coherent epitaxial Ru film on Ir(110), 3 atomic layers thick by r²SCAN+rVV10 => work function Φ 4.47 eV, closest film–substrate contact to Ir, first film layer 2.69 Å, q_Bader per atom (first layer) 0.20 e, magnitude of the Hirshfeld spin population N↑ − N↓ per atom in the top layer 0.18 μB, d-band center of the top layer relative to the Fermi level -1.52 eV
single Zn atom on free-standing monolayer 1H-TaS2 with a single Ta vacancy, adatom binding site, substrate supercell of 47 atoms by rev-vdW-DF2 => Φ (atom side) 5.83 eV
(CH3)3CN/Mo(110), in-plane cell area 1.75 nm² by rev-vdW-DF2 => work function of the adsorbate-covered surface at 4.0 per nm² 3.14 eV, layer-averaged Bader charge of the adsorbates at a surface density of 4.0 nm⁻² -0.98 e
coherent epitaxial V film on Al(110), 1 ML coverage by r²SCAN+rVV10 => work function Φ 3.91 eV, closest film–substrate contact to Al, first film layer 2.63 Å, magnitude of the Hirshfeld spin population N↑ − N↓ per atom in the top layer 2.90 μB, d-band center of the top layer relative to the Fermi level 0.89 eV
acetylacetonate (acac) adlayer on Ru(0001), 1.59 nm² cell, acac: acetylacetonate by rev-vdW-DF2 (remark: a forced packing, past saturation) => work function of the adsorbate-covered surface at 5.0 per nm² 4.15 eV, layer-averaged Bader charge of the adsorbates at a surface density of 5.0 nm⁻² -0.57 e
pseudomorphic Pd on bare TiN(111), ending in Ti, 1 monolayer by r²SCAN+rVV10 (remark: the slab's magnetism may be an artefact) => work function Φ 4.15 eV, closest film–substrate contact to Ti, first film layer 2.64 Å, q_Bader per atom (first layer) -0.65 e, magnitude of the Hirshfeld spin population N↑ − N↓ per atom in the top layer 0.00 μB, d-band center of the top layer relative to the Fermi level -2.54 eV
pseudomorphic Au on Zr(0001), 2 monolayers by r²SCAN+rVV10 (remark: the slab's magnetism may be an artefact) => work function Φ 5.07 eV, closest film–substrate contact to Zr, first film layer 2.84 Å, magnitude of the Hirshfeld spin population N↑ − N↓ per atom in the top layer 0.00 μB, d-band center of the top layer relative to the Fermi level -3.31 eV
cubic titanium nitride (TiN) (space group Fm-3m), suspended 0.79 nm diameter [111]-oriented nanowire, 38-atom Ti19N19 repeat unit by DFT (r2SCAN) (remark: this method missed its lab check on elements' work functions; magnetic here, unlike the bulk, perhaps spuriously) => work function 3.49 eV
MeC(NMe)2 adsorbate layer on Cu(111), 1.41 nm² cell, Me-amd: N,N'-dimethylacetamidinate by rev-vdW-DF2 => work function of the adsorbate-covered surface at 2.8 per nm² 3.02 eV, layer-averaged Bader charge of the adsorbates at a surface density of 2.8 nm⁻² -0.51 e, work function of the adsorbate-covered surface at 3.5 per nm² 2.92 eV, layer-averaged Bader charge of the adsorbates at a surface density of 3.5 nm⁻² -0.51 e, work function of the adsorbate-covered surface at 4.3 per nm² 2.58 eV, layer-averaged Bader charge of the adsorbates at a surface density of 4.3 nm⁻² -0.53 e
coherent epitaxial Re film on Pd(110), 2 atomic layers thick by r²SCAN+rVV10 (remark: the slab's magnetism may be an artefact) => work function Φ 4.70 eV, closest film–substrate contact to Pd, first film layer 2.74 Å, q_Bader per atom (first layer) 0.24 e, magnitude of the Hirshfeld spin population N↑ − N↓ per atom in the top layer 0.07 μB, d-band center of the top layer relative to the Fermi level -0.87 eV
atomic C adlayer on Si-terminated hexagonal MoSi2(10-11), in-plane cell area 1.07 nm² by rev-vdW-DF2 (remark: the surface itself rearranges; lies above a mixture of thinner and denser layers in rev-vdW-DF2) => work function of the adsorbate-covered surface at 9.4 per nm² 4.50 eV, layer-averaged Bader charge of the adsorbates at a surface density of 9.4 nm⁻² -2.24 e
cubic nickel disilicide (NiSi2) (space group Fm-3m), suspended 0.81 nm diameter [110]-oriented nanowire, 15-atom Ni5Si10 repeat unit by RPBE on rescaled r²SCAN geometries (remark: this method missed its lab check on elements' work functions; run without spin, though it may be magnetic) => work function 4.50 eV
Cl-covered Ag(100) at a coverage of 0.8 Cl atoms/nm², starting from the clean surface, surface area of 1.33 nm² per cell by RPBE//r²SCAN+rVV10 (remark: r2SCAN+rVV10 missed its lab check on level shifts) => work function 4.31 eV, Δφ vs. the unmodified surface 0.26 eV
adlayer of NbCp on Si-terminated NbSi2(10-12), in-plane cell area 2.05 nm² by rev-vdW-DF2 (remark: the surface itself rearranges) => work function of the adsorbate-covered surface at 3.4 per nm² 3.88 eV, layer-averaged Bader charge of the adsorbates at a surface density of 3.4 nm⁻² 0.49 e, work function of the adsorbate-covered surface at 4.9 per nm² 4.17 eV, layer-averaged Bader charge of the adsorbates at a surface density of 4.9 nm⁻² 0.42 e
pseudomorphic Rh on Au(111), 1 monolayer by r²SCAN+rVV10 => work function Φ 5.37 eV, closest film–substrate contact to Au, first film layer 2.77 Å, q_Bader per atom (first layer) 0.05 e, magnitude of the Hirshfeld spin population N↑ − N↓ per atom in the top layer 1.19 μB, d-band center of the top layer relative to the Fermi level -1.39 eV
SiCl* on Si-terminated tetragonal WSi2(112), in-plane cell area 1.24 nm² by rev-vdW-DF2 (remark: the surface itself rearranges; at best metastable in rev-vdW-DF2) => work function of the adsorbate-covered surface at 9.6 per nm² 5.66 eV, layer-averaged Bader charge of the adsorbates at a surface density of 9.6 nm⁻² -0.02 e
Bi adatom on free-standing monovacancy graphene (one C atom missing), adatom binding site, substrate supercell of 71 atoms by r²SCAN+rVV10 => Φ (atom side) 4.12 eV
coherent epitaxial Mo film on Ir(100), 3 atomic layers thick by r²SCAN+rVV10 => work function Φ 4.61 eV, closest film–substrate contact to Ir, first film layer 2.70 Å, q_Bader per atom (first layer) 0.46 e, magnitude of the Hirshfeld spin population N↑ − N↓ per atom in the top layer 0.00 μB, d-band center of the top layer relative to the Fermi level -0.18 eV
adsorbate layer of CH3O on Si-terminated C54-type TiSi2(111), in-plane cell area 1.36 nm² by rev-vdW-DF2 (remark: the surface itself rearranges; at best metastable in rev-vdW-DF2; may be far too high, as forms that rebuild the surface were set aside) => work function of the adsorbate-covered surface at 12.5 per nm² 2.80 eV, layer-averaged Bader charge of the adsorbates at a surface density of 12.5 nm⁻² -0.82 e, work function of the adsorbate-covered surface at 13.2 per nm² 2.57 eV, layer-averaged Bader charge of the adsorbates at a surface density of 13.2 nm⁻² -0.78 e
isolated Co atom on suspended defect-free graphene, strained 4% biaxially in tension, adatom binding site, substrate supercell of 72 atoms by r²SCAN+rVV10 => Φ (atom side) 3.89 eV
an adlayer of cod on Si-terminated PtSi(011) (axes b < a < c), 1.58 nm² cell, cod: 1,5-cyclooctadiene by rev-vdW-DF2 (remark: the surface itself rearranges; a forced packing, past saturation) => work function of the adsorbate-covered surface at 4.4 per nm² 3.72 eV, layer-averaged Bader charge of the adsorbates at a surface density of 4.4 nm⁻² -0.69 e
cubic platinum (Pt) (space group Fm-3m), freestanding 2.94-nm-thick (111)-oriented thin film, thickness of 13 atomic planes by r²SCAN on rescaled PBEsol geometries (remark: this method missed its lab check on elements' work functions) => work function 5.78 eV
W (110), bare, full inhibitor layer of acetone (bound by acetone → C3H5O* + ½ H2), inhibitor coverage 4.7 nm⁻² (molecules), 1.48 nm² cell by r²SCAN+rVV10 => work function 3.32 eV
an adlayer of atomic Si on Ni(111), 0.85 nm² cell by rev-vdW-DF2 => work function of the adsorbate-covered surface at 14.2 per nm² 4.82 eV, layer-averaged Bader charge of the adsorbates at a surface density of 14.2 nm⁻² 0.19 e, work function of the adsorbate-covered surface at 18.9 per nm² 4.51 eV, layer-averaged Bader charge of the adsorbates at a surface density of 18.9 nm⁻² 0.16 e
adsorbate layer of (CH3)3CN on Al3Ta(110) with Al termination, in-plane cell area 1.4 nm² by rev-vdW-DF2 (remark: the surface itself rearranges; may be far too high, as forms that rebuild the surface were set aside) => work function of the adsorbate-covered surface at 5.0 per nm² 3.70 eV
adsorbate layer of OH on Mo5Si3(110) with Si termination, in-plane cell area 1.01 nm² by rev-vdW-DF2 (remark: at best metastable in rev-vdW-DF2) => work function of the adsorbate-covered surface at 15.9 per nm² 4.09 eV, layer-averaged Bader charge of the adsorbates at a surface density of 15.9 nm⁻² -0.73 e
hexagonal osmium (Os) (space group P63/mmc), freestanding 0.47-nm-thick (10-10)-oriented thin film, 4 atomic planes, both surfaces ending in Os 0.79 Å above the adjacent plane as cut by DFT (r2SCAN) (remark: this method missed its lab check on elements' work functions) => work function 5.07 eV
NH2/Rh(111), in-plane cell area 1.01 nm² by rev-vdW-DF2 (remark: lies above a mixture of thinner and denser layers in rev-vdW-DF2) => work function of the adsorbate-covered surface at 9.9 per nm² 2.80 eV, layer-averaged Bader charge of the adsorbates at a surface density of 9.9 nm⁻² -0.32 e
an adlayer of acac on Ru/Si-terminated CsCl-type RuSi(110), 0.97 nm² cell, acac: acetylacetonate by rev-vdW-DF2 => work function of the adsorbate-covered surface at 1.0 per nm² 4.09 eV, layer-averaged Bader charge of the adsorbates at a surface density of 1.0 nm⁻² -0.98 e, work function of the adsorbate-covered surface at 2.1 per nm² 4.20 eV, layer-averaged Bader charge of the adsorbates at a surface density of 2.1 nm⁻² -1.58 e, work function of the adsorbate-covered surface at 3.1 per nm² 2.81 eV, layer-averaged Bader charge of the adsorbates at a surface density of 3.1 nm⁻² -1.05 e
layer of H adatoms on the Al-terminated (001) surface of θ-phase CuAl2, in-plane cell area 1.46 nm² by rev-vdW-DF2 => work function of the adsorbate-covered surface at 21.9 per nm² 5.85 eV, layer-averaged Bader charge of the adsorbates at a surface density of 21.9 nm⁻² -0.75 e
coherent epitaxial Re film on Pt(110), 3 atomic layers thick by r²SCAN+rVV10 (remark: the program warned about an electronic state; the slab's magnetism may be an artefact) => work function Φ 4.53 eV, closest film–substrate contact to Pt, first film layer 2.77 Å, q_Bader per atom (first layer) 0.47 e, magnitude of the Hirshfeld spin population N↑ − N↓ per atom in the top layer 0.01 μB, d-band center of the top layer relative to the Fermi level -0.80 eV
coherent epitaxial Os film on Re(0001), 1 ML coverage by r²SCAN+rVV10 => work function Φ 4.92 eV, closest film–substrate contact to Re, first film layer 2.59 Å, q_Bader per atom (first layer) -0.24 e, magnitude of the Hirshfeld spin population N↑ − N↓ per atom in the top layer 0.00 μB, d-band center of the top layer relative to the Fermi level -1.61 eV